r2SCAN meta-GGA run on Ag3Zn2Al3 (P-1) finished: interband ε2 (0.5 eV) = 133, interband ε2 (0.75 eV) = 87, interband ε2 (1 eV) = 50, interband ε2 (1.25 eV) = 36, interband ε2 (1.5 eV) = 28, interband ε2 (2 eV) = 18
r2SCAN meta-GGA run on Zr₅Ga₂C₃ (R3̄m, no. 166) finished: interband ε2 (0.5 eV) = 31, interband ε2 (0.75 eV) = 26, interband ε2 (1 eV) = 20, interband ε2 (1.25 eV) = 17, interband ε2 (1.5 eV) = 20, interband ε2 (2 eV) = 18
r²SCAN+rVV10 run on BaZnAs (C2/m, no. 12) finished: interband ε2 (3 eV) = 13, interband ε2 (5 eV) = 7.7
r2SCAN meta-GGA run on PrO (Fm-3m) finished: interband ε2 (0.5 eV) = 0.00, interband ε2 (0.75 eV) = 0.05, interband ε2 (1 eV) = 0.70, interband ε2 (1.25 eV) = 1.5, interband ε2 (1.5 eV) = 1.8, interband ε2 (2 eV) = 1.7
r2SCAN meta-GGA run on CuSc₆S₅ (C2/m, no. 12) finished: interband ε2 (0.5 eV) = 41, interband ε2 (0.75 eV) = 39, interband ε2 (1 eV) = 36, interband ε2 (1.25 eV) = 31, interband ε2 (1.5 eV) = 21, interband ε2 (2 eV) = 9.0
r2SCAN meta-GGA run on Au₂InGa₂ (P6₃/mmc, no. 194) finished: interband ε2 (0.5 eV) = 78, interband ε2 (0.75 eV) = 45, interband ε2 (1 eV) = 29, interband ε2 (1.25 eV) = 28, interband ε2 (1.5 eV) = 24, interband ε2 (2 eV) = 34
r2SCAN meta-GGA run on Y2CuZn (P4/mmm) finished: interband ε2 (3 eV) = 9.5, interband ε2 (5 eV) = 6.4
r2SCAN meta-GGA run on SrAl₂Ge₂ (I4/mmm, no. 139) finished: interband ε2 (3 eV) = 30, interband ε2 (5 eV) = 8.9
r2SCAN meta-GGA run on SrAg₂GaGe (I4mm, no. 107) finished: interband ε2 (3 eV) = 12, interband ε2 (5 eV) = 5.8
r2SCAN meta-GGA run on YNiAl₄Ge₂ (R3̄m, no. 166) finished: interband ε2 (0.5 eV) = 20, interband ε2 (0.75 eV) = 27, interband ε2 (1 eV) = 18, interband ε2 (1.25 eV) = 15, interband ε2 (1.5 eV) = 14, interband ε2 (2 eV) = 21
r2SCAN meta-GGA run on Nb₄NiSi (I422, no. 97) finished: interband ε2 (3 eV) = 20, interband ε2 (5 eV) = 12
r2SCAN meta-GGA run on Ta₂Rh₆B (Fm3̄m, no. 225) finished: interband ε2 (0.5 eV) = 33, interband ε2 (0.75 eV) = 44, interband ε2 (1 eV) = 43, interband ε2 (1.25 eV) = 26, interband ε2 (1.5 eV) = 18, interband ε2 (2 eV) = 20
r2SCAN meta-GGA run on ZrPtIn (P-62c) finished: interband ε2 (3 eV) = 15, interband ε2 (5 eV) = 12
r2SCAN meta-GGA run on LaYAu3 (Cmcm) finished: interband ε2 (0.5 eV) = 70, interband ε2 (0.75 eV) = 51, interband ε2 (1 eV) = 43, interband ε2 (1.25 eV) = 30, interband ε2 (1.5 eV) = 23, interband ε2 (2 eV) = 9.7
r2SCAN meta-GGA run on Sr₂Pd₂Al (Fdd2, no. 43) finished: interband ε2 (3 eV) = 6.0, interband ε2 (5 eV) = 4.2
r²SCAN+rVV10 run on BaRhAuBi₂ (P2₁/m, no. 11) finished: interband ε2 (0.5 eV) = 61, interband ε2 (0.75 eV) = 32, interband ε2 (1 eV) = 24, interband ε2 (1.25 eV) = 22, interband ε2 (1.5 eV) = 18, interband ε2 (2 eV) = 13
r2SCAN meta-GGA run on PtZnIn₄ (P4/mmm, no. 123) finished: interband ε2 (3 eV) = 8.6, interband ε2 (5 eV) = 4.7
r2SCAN meta-GGA run on CaPtP (I41md) finished: interband ε2 (0.5 eV) = 54, interband ε2 (0.75 eV) = 30, interband ε2 (1 eV) = 17, interband ε2 (1.25 eV) = 21, interband ε2 (1.5 eV) = 20, interband ε2 (2 eV) = 11
r2SCAN meta-GGA run on ScPtAu₂ (I4̄m2, no. 119) finished: interband ε2 (0.5 eV) = 1.0, interband ε2 (0.75 eV) = 6.6, interband ε2 (1 eV) = 9.4, interband ε2 (1.25 eV) = 13, interband ε2 (1.5 eV) = 16, interband ε2 (2 eV) = 27
r2SCAN meta-GGA run on GdNi₅ (P6/mmm, no. 191) finished: interband ε2 (3 eV) = 12, interband ε2 (5 eV) = 7.2
r2SCAN meta-GGA run on Ti₈IrPd₃ (P4/mmm, no. 123) finished: interband ε2 (3 eV) = 12, interband ε2 (5 eV) = 11
r2SCAN meta-GGA run on LaNiCu (C2/m, no. 12) finished: interband ε2 (3 eV) = 15, interband ε2 (5 eV) = 6.8
r2SCAN meta-GGA run on YHfRh₂ (P4/mmm, no. 123) finished: interband ε2 (3 eV) = 9.1, interband ε2 (5 eV) = 12
r²SCAN+rVV10 run on FrHPo (Amm2, no. 38) finished: interband ε2 (0.5 eV) = 0.01, interband ε2 (0.75 eV) = 0.01, interband ε2 (1 eV) = 0.06, interband ε2 (1.25 eV) = 0.09, interband ε2 (1.5 eV) = 0.17, interband ε2 (2 eV) = 0.08
r2SCAN meta-GGA run on ScCuIn (Pmma, no. 51) finished: interband ε2 (0.5 eV) = 41, interband ε2 (0.75 eV) = 43, interband ε2 (1 eV) = 50, interband ε2 (1.25 eV) = 32, interband ε2 (1.5 eV) = 28, interband ε2 (2 eV) = 20
r2SCAN meta-GGA run on Rh₂AgZn₉ (P4/mmm, no. 123) finished: interband ε2 (3 eV) = 11, interband ε2 (5 eV) = 6.9
r2SCAN meta-GGA run on BaGa₁₂Ge₄ (Im3̄, no. 204) finished: interband ε2 (3 eV) = 18, interband ε2 (5 eV) = 4.8
r2SCAN meta-GGA run on La₂InGa₄Al₃ (P4̄m2, no. 115) finished: interband ε2 (0.5 eV) = 85, interband ε2 (0.75 eV) = 68, interband ε2 (1 eV) = 46, interband ε2 (1.25 eV) = 39, interband ε2 (1.5 eV) = 37, interband ε2 (2 eV) = 28
r2SCAN meta-GGA run on CaY₂Au₃ (P4/mmm, no. 123) finished: interband ε2 (0.5 eV) = 62, interband ε2 (0.75 eV) = 36, interband ε2 (1 eV) = 19, interband ε2 (1.25 eV) = 10, interband ε2 (1.5 eV) = 7.3, interband ε2 (2 eV) = 4.8
r2SCAN meta-GGA run on Ba₄YBi₃O₁₂ (Im3̄m, no. 229) finished: interband ε2 (0.5 eV) = 3.9, interband ε2 (0.75 eV) = 1.3, interband ε2 (1 eV) = 0.59, interband ε2 (1.25 eV) = 0.48, interband ε2 (1.5 eV) = 0.85, interband ε2 (2 eV) = 1.8
r2SCAN meta-GGA run on Mg₁₄AlSn (Amm2, no. 38) finished: interband ε2 (0.5 eV) = 203, interband ε2 (0.75 eV) = 132, interband ε2 (1 eV) = 75, interband ε2 (1.25 eV) = 42, interband ε2 (1.5 eV) = 25, interband ε2 (2 eV) = 12
r2SCAN meta-GGA run on tungsten finished: interband ε2 (3 eV) = 19, interband ε2 (5 eV) = 19